Computed values

r²SCAN+SOC predicts that Si4Ta3TiZr (space group P21) has a density of states within about 0.4 eV of the Fermi level of 0.371 states/eV per atom.
MS1 gives AlCTi2 MAX phase a density of states within about 0.4 eV of the Fermi level of 0.366 states/eV per atom.
r²SCAN+SOC gives AuCo2Si4 (space group R-3m) a density of states within about 0.4 eV of the Fermi level of 0.383 states/eV per atom.
DFT (r2SCAN) predicts that Sn substituting for As (5-fold site) in Ba2Ag4SbAs3 (space group C222) (1 in 9) has a density of states within about 0.4 eV of the Fermi level of 0.329 states/eV per atom.
DFT (r2SCAN) predicts that Ge3Y5 (space group Fmmm) has a density of states within about 0.4 eV of the Fermi level of 0.879 states/eV per atom.
hybrid DFT (HSE06) predicts that P substituting for C in Ti3TaC (space group C2/m) (1 in 6) has a density of states within about 0.4 eV of the Fermi level of 0.606 states/eV per atom.
DFT (r2SCAN) predicts that substitutional Co on the Ir site (site 1 of 2) in Ir2Si (space group Pnma) (1 in 16) has a density of states within about 0.4 eV of the Fermi level of 0.481 states/eV per atom.
DFT (PBEsol) gives Mn3Fe3CoPt (space group Pmm2) (remark: doubtful) a density of states within about 0.4 eV of the Fermi level of 0.958 states/eV per atom, a spin polarisation near the Fermi level of -20.19 % and a largest spin moment on one atom of 2.559 μB.
MS-PBEl gives Ni3Ru7 (space group P-6m2) a density of states within about 0.4 eV of the Fermi level of 1.040 states/eV per atom, a spin polarisation near the Fermi level of -19.93 % and a largest spin moment on one atom of 0.716 μB.
rVV10 predicts that a neutral Te vacancy (site 3 of 4) in Pt5PdTe12 (space group C2/m) (36-atom cell) has a density of states within about 0.4 eV of the Fermi level of 0.434 states/eV per atom.
DFT (r2SCAN) predicts that substitutional Si on the Ge site in AgBaGe2Mg (space group I-4m2) (1 in 10) has a density of states within about 0.4 eV of the Fermi level of 0.272 states/eV per atom.
DFT (r2SCAN) predicts that a neutral Mn vacancy in Hf3MnN (space group Cmcm) (30-atom cell) has a density of states within about 0.4 eV of the Fermi level of 0.751 states/eV per atom.